Computed values

According to DFT (LDA), trigonal VZrS2Se2 (#164) (+2% biaxial strain in the (0001) plane) has a near-E_F spin polarization of 61.46 % and a highest spin magnetic moment among all atomic sites of 1.076 μB. At the HSE06+D3 level, monoclinic TeAsI (#8) (Pm order with 50% unlike pairs) shows a ΔE vs. P21/m order of 7.458 meV/atom. According to DFT-PBEsol, trigonal Na2TeF6 (#163) has a volume of 15.3 Å^3/atom. According to DFT-PBEsol, tetragonal Ag4Pd4Mg (#139) (-1.5% biaxial strain in the (110) plane) has a volume of 15.4 Å^3/atom. According to DFT-PBEsol, rhombohedral Sn2SiGe2 (#160) has a volume of 26.7 Å^3/atom. At the WC level, orthorhombic Zn4SSe2Te (#25) (at 2 GPa) shows a volume of 22.7 Å^3/atom. According to DFT-PBEsol, monoclinic SrCF (#12) has a theoretical E_g (direct) of 3.634 eV. According to MS2, trigonal LiGeBiS3 (#156) has a volume of 20.8 Å^3/atom.